## monoclinic HfO2 (P21/c), C on O's site next to Nb on Hf's site, charge +3, on the O site with 3 Hf at 2.04 to 2.14 Å
DFT (r2SCAN) results
remark: such values missed their lab check
initial-state shift in O 1s core-electron binding energy (ΔCEBE) from its perfect-crystal value, for a single atom 1.5 Å from the defect center: 2.48 eV
initial-state shift in O 1s core-electron binding energy (ΔCEBE) from its perfect-crystal value, for a single atom 1.6 Å from the defect center: 2.47 eV
initial-state shift in O 1s core-electron binding energy (ΔCEBE) from its perfect-crystal value, for a single atom 2.3 Å from the defect center: 1.37 eV
initial-state shift in O 1s core-electron binding energy (ΔCEBE) from its perfect-crystal value, for a single atom 2.4 Å from the defect center: 1.27 eV
initial-state shift in O 1s core-electron binding energy (ΔCEBE) from its perfect-crystal value, for a single atom 2.6 Å from the defect center: 1.25 eV
initial-state shift in O 1s core-electron binding energy (ΔCEBE) from its perfect-crystal value, for a single atom 2.8 Å from the defect center: 1.03 eV

## amorphous In-Zn mixed oxide with a molar In-to-Zn ratio of 5:1, In atom (with a share of the trapped electrons; neighbours O at 2.07, 2.15, 2.23 and 2.28 Å; nearest metal In at 2.83 Å; 3.31 Å from the defect) at interstitial H (charge -1; as a hydroxyl; nearest metals In at 2.6 Å, In at 3.0 Å, In at 3.0 Å, In at 3.3 Å and In at 3.3 Å)
DFT (r2SCAN) results
remark: a learned potential made the glass; the structure isn't a minimum in HSE06; it may ionize in a larger cell; metals trap two of the electrons, and in HSE06 such forms are almost never as stable as charge +1; includes a lasting rearrangement of the glass
s-electron gain inside the atomic sphere vs. the same atom with no defect: 0.09

## shorted metal-ferroelectric-metal structure of Pca2_1 Hf0.5Zr0.5O2(001) with Ti-terminated TiN(111) as top and bottom electrodes, 8 cation planes thick, ordered alloy, rock-salt TiN strained to fit the film, abrupt single-domain model, polarization counted from cubic fluorite, with Pt in place of the metal of the electrode's first plane at its top interface, at the top electrode
r²SCAN+rVV10 results
remark: this method missed its lab check; an electrode reconstructed; includes any change in the interface's bonding
n-type SBH difference between polarization states (away from minus toward the electrode): -0.22 eV
effective screening length λ: -0.020 Å

## wurtzite AlN with silicon substituted on 6.25% of cation sites and a compensating cation-vacancy concentration of 2.08% of cation sites, uniform switching path through layered-hexagonal, (0001) film, ε_biax = -1%, one quasirandom Al44Si3N48 cell
DFT (LDA) results
remark: not checked against measurements
energy barrier to polarisation reversal, ΔE_b: 452.5 meV per formula unit
ΔE between final and initial polarization states, E_final − E_initial, with dopants kept on their original sites: -0.2 meV per formula unit
half the switched polarization along c: 142.8 μC/cm2

## bare a-Al2O3 surface, Cl atom (in ClH2Si; bonded to Si) of reacted SiH2Cl2 (split into ClH2Si (on O) and Cl (on Al)), at a coverage of 0.90/nm²
r²SCAN on r²SCAN+rVV10 geometries results
remark: one small patch, and a learned potential made the glass; other products may be lower
atoms-in-molecules (AIM) charge on Cl in the ground state: -0.76 e
final-state Bader charge of Cl, including the core-hole charge: 0.04 e
change in adsorbate Bader electron population from the ground state to the core-hole state (overestimates electron transfer): 0.11

## interstitial H in amorphous In2O3 (in cells of 150 atoms), charge +1, as a hydroxyl whose O is bonded to In at 2.18 Å, In at 2.31 Å, In at 2.35 Å, with the next O 2.03 Å from H
DFT (r2SCAN) results
remark: a learned potential made the glass; this method's wavenumbers just missed their lab check
ω(O-H), harmonic stretch: 3506 1/cm
O–H bond distance: 0.978 Å
Bader charge on H: 0.59 e

## dissociation of adsorbed SiCl2 into adsorbed SiCl and Cl on the Co/Si-terminated CoSi2(110) surface
RPBE//rev-vdW-DF2 results
activation energy (E_a) relative to the adsorbed reactant state: 0.35 eV
apparent activation energy relative to the gas-phase reactant: -1.17 eV

## C_O + H near the interface of amorphous SiO2 on amorphous InGaZnO4, at a depth of 1.2 Å in amorphous SiO2 from interface 1
DFT (r2SCAN) results
remark: one site in one model; includes a wider rearrangement of the stack; an unsure charge correction; the passivant doesn't stay bonded at the defect; not checked against measurements
passivation energy with respect to molecular H2 for E_F at midgap of amorphous InGaZnO4 (exothermic < 0): -0.93 eV

## bare β-Ga2O3(010), surface Ga atom (bonded to 4 O; 0.1 Å below the adsorbate-free surface's top heavy atom; one of 2 alike) beside reacted B2H6 (split into B2H5 (on O) and H (on Ga)), coverage 0.73 per nm²
r²SCAN on r²SCAN+rVV10 geometries results
remark: the surface is metastable, as it has a lower form; other products may be lower
atoms-in-molecules (AIM) charge on Ga in the ground state: 1.90 e
final-state Bader charge of Ga, including the core-hole charge: 2.27 e

## the aqueous cleavage of the B-N bond of B(NH2)(OH)-NHB(NH2)2 (a cluster model of boron nitride) by HF with H3O⁺, 3 further explicit waters, etchant at 1 mol/L, its parts already together, associative path
B3LYP-D4/C-PCM results
remark: this method missed its lab check; probably overstates the barrier, as another protonated group would leave first; rough, as its top isn't a saddle
Gibbs free energy rise ΔG (25 °C, between the two barrier-defining points of ωB97M-V): 60.2 kJ/mol

## Ni3Al (Pm-3m), randomly placed Ni atoms on Al sites, 12.0 per 100 lattice sites, or 48% of the Al sites, begun with parallel moments, atoms at rest, averaged over directions
r²SCAN + Kubo-Greenwood on PBEsol geometries results
remark: spin-orbit coupling, which is left out, would probably raise it; any ferromagnetism of this host is weak, and may not be real; this functional tends to overestimate metals' moments
single-spin-channel residual resistivity ρ_0 (spin parallel to the initial magnetisation): 32 μΩ·cm
spin-down residual resistivity (spin antiparallel to the initial moments): 100 μΩ·cm

## B4 zinc monoxide, Ag–S complex (AgZn–SO), charge state 0, approximately C_3v symmetry
DFT (r2SCAN) results
mean separation of the defect's sulfur atom from 3 neighbouring zinc atoms: 2.257 Å
net spin magnetic moment: 1 μB

## fluorinated anatase TiO2(101), with 5.2 terminal F and 5.2 bridging F per nm², surface Ti atom (bonded to 2 F and 4 O, and to O of the adsorbate; 1.5 Å below the adsorbate-free surface's top heavy atom) beside intact adsorbed MeOH, coverage 0.86 per nm²
PBEsol ΔSCF on r²SCAN+rVV10 geometries results
remark: its lab check passed, but had no case like this; its calibration, in a metal, may not carry over; functionals disagree widely; less sure for a transition metal in a compound
binding energy E_b of the titanium 2p3/2 level with respect to the vacuum level of the surface without adsorbates (calibrated to one measured line): 465.27 eV

## Ti segregated to the coincidence interface between Cu(111) and Al-terminated wurtzite AlN(0001), lowest-energy site, one solute atom per 0.72 nm², 13:9 surface unit cell match, twist angle 13.9°, AlN strain -2.2% and -2.2%
DFT (r2SCAN) results
remark: an idealized interface, with no sites tried inside the AlN
nearest Cu neighbour distance from the Ti solute: 2.54 Å
nearest N neighbour distance from the Ti solute: 2.83 Å
nearest Al neighbour distance from the Ti solute: 2.85 Å
Bader charge of the titanium solute: 1.31 e
Hirshfeld magnetic moment of the Ti solute: 0.00 μB
titanium solute atomic volume from Voronoi analysis: 13.2 Å3

## rutile germanium(IV) oxide (P42/mnm, tetragonal), Al–Al complex (AlGe–AlGe), energetically preferred configuration in each charge state
hybrid DFT (HSE06) results
remark: the supercell may bias an open shell's anisotropy; not checked against measurements
minimum principal component of the elastic dipole tensor for q = 0 (positive = expansive): -7.5 eV
intermediate principal elastic dipole component, charge 0 (sign convention: positive = expansive): 1.5 eV
maximum eigenvalue of the elastic dipole tensor P_ij for q = 0 (positive = expansive): 10.3 eV

## amorphous InGaZnO4 of low density (4.75 g/cm³), H atom (neighbours In at 1.76 Å (which has 4 O), Zn at 1.93 Å (3 O); nearest O at 2.67 and 2.92 Å) at an O vacancy holding one H (charge 0; as H on metal; the missing O was bonded to 1 In, 1 Ga and 1 Zn; nearest metals In at 2.1 Å, Zn at 2.1 Å, Ga at 3.0 Å, Ga at 3.5 Å and Zn at 3.7 Å)
HSE06 on r²SCAN geometries results
remark: not checked against measurements; a learned potential made the glass; this form is never the stable one in HSE06
A_iso(¹H): 3.0 MHz
¹H hyperfine interaction along the principal axis of weakest coupling: 1.8 MHz
second-strongest principal hyperfine coupling to the hydrogen-1 nucleus: 1.9 MHz
largest-magnitude eigenvalue of the ¹H hyperfine matrix: 5.2 MHz